First-principles data

An O atom (bonded to 1 In and 2 Zn; 3.37 Å from the defect) at interstitial H (charge -1; as a hydroxyl; nearest metals Ga at 2.4 Å, Zn at 2.5 Å, Zn at 2.9 Å, Zn at 2.9 Å and Ga at 3.1 Å) in amorphous InGaZnO4 cooled from the melt at 3 K/ps was studied in HSE06 on r2SCAN geometries (remark: such values missed their lab check; a learned potential made the glass; metals trap two of the electrons, and in HSE06 such forms are almost never as stable as charge +1; the sign means little, as η is near 1), where its ¹⁷O quadrupole coupling constant (C_Q) equals 4.12 MHz.